Computed values

one N atom replacing one O atom in a-InGaZnO$_4$ at a reduced density of 5.53 g/cm³, fourfold-coordinated O site, originally 1.82 Å from Zn, 1.90 Å from Ga, 2.21 and 2.49 Å from two In by HSE06 (remark: a learned potential made the glass; not checked against measurements, and a related check on crystals missed; the RPA puts such levels lower in energy; one site in one model) => charge-state transition level (-1/+1) under the CBM 1.49 eV